Computed values

DFT (LDA) predicts that intermetallic Au4Cu [No. 139] has a N(E) within ~0.2 eV of EF of 0.266 states/eV per atom.

r2SCAN-L gives Na3AgCl3Br [No. 221] an electron band mass of 0.36 m0.

DFT-r2SCAN gives intermetallic Y2ZnAl [No. 123] a basal-plane resistivity due to electron-phonon scattering at 300 K of 32.63 micro-ohm cm, a ρc (phonon-limited, 300 K) of 36.24 micro-ohm cm and an electron MFP at 300 K of 6.479 nm.

optB86b-vdW gives intermetallic IrRhAgGa [No. 216] an average volume per atom of 15 Å^3/atom.

DFT-r2SCAN predicts that the rubidium palladium mercury chloride Rb2PdHg2Cl8 [No. 12] (+0.75% shear strain between [010] and [001]) (remark: without LO-TO splitting) has a highest-frequency Γ mode without LO–TO splitting of 342 cm-1.

PBEsol+U gives Gd2Si2O7 [No. 12] (+1.5% biaxial strain in the (100) plane) a net magnetization of 1.3 μ_B/atom.

DFT-PBEsol predicts that the zirconium niobium nitride Zr3NbN2 [No. 38] has an average volume per atom of 15 Å^3/atom.

DFT-HSE06 gives intermetallic Ca3MgCdAl [No. 139] a polycrystalline longitudinal elastic wave velocity vl of 4.588 km/s, a S-wave velocity of the polycrystalline material of 2.720 km/s and a θD from elastic constants of 293.6 K.

DFT-PBEsol predicts that Sr2Ir2AlSi [P4mm] (remark: without LO-TO splitting) has a highest-frequency Γ mode without LO–TO splitting of 357 cm-1.

DFT-PBEsol gives Pb4GeSn3 [Amm2] (-1.6% biaxial strain in the (010) plane) a calculated Eg of 0.0 eV.

PET-OMat-S (machine-learned potential) predicts that CdZn3S4 [P-43m] has an average volume per atom of 22 Å^3/atom.

vdW-DF2 gives the strontium platinum indium silicide Sr2Pt2InSi [No. 99] an average volume per atom of 28 Å^3/atom.